Calculated properties

| formula | symmetry | system | method | remark | result | experiment |
|---|---|---|---|---|---|---|
| TiVS4 | P-3m1 | - | PBE+D3(BJ) | - | average DOS within approximately ±0.4 eV of the Fermi level 0.444 states/eV per atom; spin polarisation in the vicinity of the Fermi level 12.23 %; largest local spin magnetic moment μ_spin 0.653 Bohr magnetons | - |
| Ti3VO8 | Cm | -1% biaxial strain in the (001) plane | GGA-PBEsol | - | net magnetization 0.1 μ_B/atom | - |
| As2Se3 | C2/m | +1% uniaxial strain along [001] | CHGNet 0.3.0+D3(BJ) (machine-learned potential) | doubtful: it relaxed to a cell whose proportions differ from the given one's by over 8% | E(ε) − E(0) 0.089 meV per atom; uniaxial stress σ (positive in tension) 0.077 GPa | - |
| YGaP2 | P-4m2 | - | r²SCAN | - | electron band mass 0.39 m_0 | - |
| rock-salt CsBr | Fm-3m | - | LDA | - | computed bandgap 4.1 eV | CsBr (Pm-3m): band gap 7.3 eV |
| ScBN2 | P-6m2 | on the lattice of AlBN2 | r2SCAN+rVV10 | - | average DOS within approximately ±0.2 eV of the Fermi level 0.362 states/eV per atom; mean Fermi velocity ⟨v_F⟩ 2.637 10⁵ m/s | - |
| Ge2N2O | Cmc21 | +1% biaxial strain in the (001) plane | GGA-PBEsol | - | longest center-to-vertex distance in the O coordination polyhedron 1.771 Å; (001) out-of-plane strain -0.211 % | - |
| CsKO | F-43m | - | GGA-PBE | - | frequency of the lowest Γ-point optical mode (negative values denote imaginary frequencies) 112.9 1/cm | - |
| ScMoN3 | P4mm | - | PET-OMat-S (machine-learned potential) | - | E_form -0.8 eV atom⁻¹ | - |
| Hf2ZrTiN4 | Cm | +3% biaxial strain in the (001) plane, other dimensions held | LDA | - | average nearest-neighbor distance 2.199 Å; shortest Hf nearest-neighbour distance 2.197 Å; longest center-to-vertex distance in the Hf coordination polyhedron 2.282 Å | - |
| LuAgS2 | I41/amd | -1.6% biaxial strain in the (100) plane | GGA-PBEsol | - | electron band mass 0.25 m_0 | - |
| orthorhombic CsPbBr3 | Pnma | -2.4% biaxial strain in the (001) plane | GGA-PBE | - | E(ε) − E(0) 3.647 meV per atom; direction-averaged in-plane stress σ_ip (positive for tension) -0.637 GPa | - |
| ordered CdS0.75Se0.25 | Pm | - | GGA-PBE | - | E_form -0.7 eV atom⁻¹ | - |
| Pb2GeSiO8 | Cmm2 | +1.5% biaxial strain in the (010) plane | HSE06 | - | computed minimum direct band gap 0.944 eV | - |
| ordered Ge0.75Si0.25O2 | P2 | +3% uniaxial strain along [100] | mBJ | - | computed minimum direct band gap 3.741 eV | - |
| Ga2AlAs3 | P-4m2 | P-4m2 order with 22% unlike pairs | GGA-PBE | doubtful: it includes the strain energy of another functional's geometry | ΔE relative to the P-4m2 ordered structure (44% unlike pairs) -1.131 meV per atom | - |
| TiMo3S8 | P-6m2 | -2% biaxial strain in the (0001) plane | rev-vdW-DF2 | - | E(ε) − E(0) 12.02 meV per atom; direction-averaged in-plane stress σ_ip (positive for tension) -5.474 GPa | - |
| RbYCdN2 | P-4m2 | - | LDA | - | cell volume per atom 22 Å³/atom | - |
| ordered Mg0.5Zn0.5O | Amm2 | - | GGA-PBE | - | lattice parameter a 4.296 Å; cell parameter along the b axis 4.297 Å; lattice parameter c 12.88 Å; crystal density 5.098 g/cm^3; average nearest-neighbor distance 2.133 Å | - |
| AuGaGeTe4 | Aem2 | - | PET-MAD-S 1.6 (machine-learned potential) | - | maximum zone-centre phonon frequency ω_max of the modelled cell 218.2 1/cm; energy difference ΔE with respect to the I-4 ordered configuration 63.35 meV per atom | - |
| ZnLa2P2Te | P-6m2 | +1.5% biaxial strain in the (0001) plane, other dimensions held | GGA-PBE | - | frequency of the lowest Γ-point optical mode (negative values denote imaginary frequencies) 32.82 1/cm | - |
| Mn6NiAlC2 | P4/mmm | - | PET-OMat-S (machine-learned potential) | - | arithmetic mean of the Voigt and Reuss shear moduli 79.86 GPa; Hill Young's modulus E_H 192.4 GPa; C11 270.0 GPa; C12 36.89 GPa; C13 32.91 GPa; C33 233.9 GPa | - |
| Sr2TaSnO6 | P4/mmm | - | r²SCAN | doubtful | average DOS within approximately ±0.2 eV of the Fermi level 0.175 states/eV per atom | - |
| CoPdGeSi | Pmn21 | - | GGA-PBE | - | cell volume per atom 14 Å³/atom | - |
| RbK2Ni3F9 | P63/mmc | - | r²SCAN | - | largest local spin magnetic moment μ_spin 1.740 Bohr magnetons | - |
| ordered Cd0.5Zn0.5O | P-4m2 | +0.75% uniaxial strain along [100] | LDA | - | E(ε) − E(0) 0.176 meV per atom; uniaxial stress σ (positive in tension) 0.592 GPa | - |
| Sn3Se2Te | I4/mmm | +1% biaxial strain in the (100) plane | GGA-PBEsol | - | E(ε) − E(0) 1.566 meV per atom; direction-averaged in-plane stress σ_ip (positive for tension) 0.807 GPa | - |
| ordered Hf0.25Ti0.75Si | P21/m | P21/m order with 30% unlike pairs | r²SCAN | - | lattice parameter a 5.059 Å; cell parameter along the b axis 3.667 Å; lattice parameter c 13.23 Å; crystal density 5.880 g/cm^3; average nearest-neighbor distance 2.501 Å; angle between the a and c axes of the conventional cell 90.44 deg | - |
| VNbO4 | Imm2 | - | GGA-PBE | - | lattice parameter a 3.999 Å; cell parameter along the b axis 6.219 Å; lattice parameter c 8.725 Å; crystal density 3.181 g/cm^3; average nearest-neighbor distance 1.875 Å | - |
| wurtzite AlN | P63mc | +3.6% shear strain between [0001] and [1-100] | GGA-PBE | - | frequency of the lowest Γ-point optical mode (negative values denote imaginary frequencies) 236.6 1/cm; average high-frequency dielectric constant 4.551 | unstrained AlN (P63mc): electronic permittivity 4.6 |
| GeS | - | two-dimensional (2D) nanosheet | SevenNet-0 (machine-learned potential) | doubtful: it relaxed to a cell whose proportions differ from the given one's by over 8%; without LO-TO splitting | highest optical phonon frequency at Γ 228 1/cm | - |
| InBi | Fm-3m | - | GGA-PBEsol | - | crystal density 8.995 g/cm^3; average nearest-neighbor distance 3.103 Å; lattice parameter a 6.207 Å; average Bi-site bond length (6 nearest neighbors) 3.103 Å | - |